r2SCAN predicts that PbAs4O12 in R-3, no. 148 has a magnetic moment of 0.00 μB per atom. r2SCAN gives Na2GaAlO4 in I-4 a magnetic moment of 0.00 μB per atom. r2SCAN+rVV10 predicts that PaO(BO3) in Amm2, no. 38 has a magnetic moment of 0.00 μB per atom. r2SCAN+rVV10 predicts that Ta4PdPb in P4/nmm has a magnetic moment of 0.00 μB per atom. r2SCAN predicts that ordered InAs0.6P0.4 in C2, no. 5 has a magnetic moment of 0.00 μB per atom. r2SCAN predicts that Ca2SnGeS4 in P31, no. 144 has a magnetic moment of 0.00 μB per atom. vdW-DF-cx gives Rb2Na4Ba6Sr3Te12 in P4/mmm a magnetic moment of 0.00 μB per atom. r2SCAN+rVV10 predicts that NaCl-type ThC has a magnetic moment of 0.00 μB per atom. r2SCAN+rVV10 gives Gd2Os in I4/mmm a magnetic moment of 0.00 μB per atom. r2SCAN predicts that PtAg3 in I4/mmm, no. 139 has a magnetic moment of 0.00 μB per atom. r2SCAN predicts that PdIn in C2/m, no. 12 has a magnetic moment of 0.00 μB per atom. r2SCAN gives Na5TlC12(BH4)2 in P-3m1 a magnetic moment of 0.00 μB per atom. r2SCAN predicts that Sc3ZrN in P63/mmc, no. 194 has a magnetic moment of 0.00 μB per atom. r2SCAN predicts that ScB3C3 in P63/mcm, no. 193 has a magnetic moment of 0.00 μB per atom. r2SCAN gives B2 RbF a magnetic moment of 0.00 μB per atom. r2SCAN gives Zn15Co16TiS32 in P-4, no. 81 a magnetic moment of 0.03 μB per atom. r2SCAN+rVV10 gives SrTh3RuS3 in Pm-3m, no. 221 a magnetic moment of 0.00 μB per atom. r2SCAN gives ZnSnN2 in P-4m2 a magnetic moment of 0.00 μB per atom. r2SCAN gives Ni(IO3)2 in P3, no. 143 a magnetic moment of 0.00 μB per atom. r2SCAN+rVV10 predicts that K8PdI6 in Fm-3m has a magnetic moment of 0.00 μB per atom. HSE06 gives LuNb11O29 in P1, no. 1 a magnetic moment of 0.00 μB per atom. r2SCAN+rVV10 predicts that chalcopyrite ZnGeAs2 in I-42d, no. 122 has a magnetic moment of 0.00 μB per atom. r2SCAN predicts that Ba10(AsO4)6(O2) in P-3, no. 147 has a magnetic moment of 0.00 μB per atom. HSE06 gives Bi12NiGa11O48 in Cmmm, no. 65 (remark: the magnetic order is undecided) a magnetic moment of 0.04 μB per atom. r2SCAN gives Ti5Si3Te in P21/c a magnetic moment of 0.00 μB per atom. r2SCAN+rVV10 predicts that RbGaSe2 in C2/c, no. 15 has a magnetic moment of 0.00 μB per atom. HSE06+D3 predicts that PbF3 in P42/m has a magnetic moment of 0.00 μB per atom. vdW-DF-cx gives MgHg2 in R3m a magnetic moment of 0.00 μB per atom. r2SCAN+rVV10 predicts that Y6Zr3N8F2 in P-1, no. 2 has a magnetic moment of 0.00 μB per atom. r2SCAN gives K2CaTaAs3 in Pnma, no. 62 a magnetic moment of 0.00 μB per atom. r2SCAN gives NaCa2Mg8Rh4 in I4/mmm, no. 139 a magnetic moment of 0.00 μB per atom. HSE06 predicts that cation-ordered rock-salt Li3NbO4 has a magnetic moment of 0.00 μB per atom.